Calculated properties

Within r²SCAN, Bi3 Cu1 S6 Sr1 in Pmc21 is found to have a C44 of 25.0 GPa, a C55 of 15.2 GPa and a C66 of 29.6 GPa. Bi2 Cl1 Er1 O4 in P4/mmm was studied in r²SCAN, where its CBM effective mass equals 0.29 m₀. PdPtCuGe in F-43m was studied in r²SCAN, where its unscreened plasma energy of the conduction electrons equals 7.12 eV, its energy of the lowest-lying plasmon equals 13.43 eV, its localized surface plasmon resonance quality factor −ε_1/ε_2 at 633 nm equals 0.64, its solar energy absorption of an opaque layer equals 33 %, its T_lum (film thickness 10 nm) equals 45 % and its absorptive part ε_2 of the interband dielectric function averaged from 800 to 2500 nm equals 18. Within r2SCAN+rVV10, Sb2 Se1 Te3 Y6 in C2/m is found to have a formation energy from the elements of -1.61 eV per atom. Al1 Ga10 Mg6 in P-31m was studied in r²SCAN, where its interband contribution to ε_2 at 3 eV equals 7.9 and its interband contribution to ε_2 at 5 eV equals 1.8. Within r2SCAN+rVV10, Cs4 Pm3 S8 Y1 in R-3m is found to have an in-plane electron effective mass m*_ab of 0.46 m₀ and an electron effective mass along c of 0.59 m₀. Ba2 Ga1 O1 Sr1 in P4/mmm was studied in r2SCAN+rVV10, where its volume per atom equals 29.9 Å3/atom. Within r²SCAN, Co6 Si5 Zr3 in Pmmn is found to have a ρλ along the worst axis of 143 ×10⁻¹⁶ Ω m² and a transport spin polarization of 14 %. C5H5O4Cl in P-1 was studied in r2SCAN+rVV10 shifted to the HSE06 gap, where its direct absorption edge (α = 1 μm⁻¹) equals 4.73 eV, its theoretical energy difference ΔE (absorption onset minus band gap) equals 0.04 eV, its direct absorption edge (α = 10 μm⁻¹) equals 4.73 eV, its direct absorption coefficient at 589 nm equals 0.00 per μm and its ideal solar cell efficiency η (thickness L = 0.5 μm, direct absorption) equals 0.0 %. Cu1 Nb1 O8 P2 in P21/m was studied in r2SCAN with spin–orbit coupling, where its SOC-induced valence-band spin splitting equals 0.00 meV, its spin-splitting parameter α of the valence band equals 0.00 eV Å, its conduction-band spin splitting equals 0.00 meV and its linear spin-splitting coefficient of the conduction band equals 0.00 eV Å. Cu1 S2 Sc1 in Pnma was studied in r²SCAN, where its Bader volume averaged over Cu sites equals 12.8 Å^3, its Bader volume averaged over Sc sites equals 10.2 Å^3 and its Bader volume averaged over S sites equals 24.9 Å^3. Within r²SCAN, CaAu6In in Amm2 is found to have a main component V_zz of the EFG tensor at Ca of -0.79 ×10²¹ V/m², an EFG asymmetry (Ca) of 0.10, an absolute value of the nuclear quadrupole coupling constant of calcium of 0.776 MHz, a highest ν_NQR(Ca) of 0.166 MHz, a main component V_zz of the EFG tensor at In of 6.90 ×10²¹ V/m² and an EFG asymmetry (In) of 0.78. Within r2SCAN+U, Al1 Mg30 Ni1 O32 in P4/mmm is found to have a VBM offset between the two spin channels of 0.84 eV and a spin splitting between the conduction band edges of 0.00 eV. Within r²SCAN, Rb3Pa2O5F2 in I4/mmm is found to have a saturation magnetic polarisation J_s of 0.051 T and a DOS spin polarization at E_F of 100 %. Ge1 Mo1 O4 in I41md was studied in r2SCAN+U, where its hole effective mass m_h* in the (001) plane equals 2.4 m₀ and its hole effective mass along the c axis equals 4.3 m₀. Within r2SCAN with spin–orbit coupling, Au1 Fe3 Pd4 in Pmma is found to have an orbital moment μ_L of Au for spins parallel to the a axis of 0.029 μB and a m_orb(Au) for M ∥ b of 0.032 μB.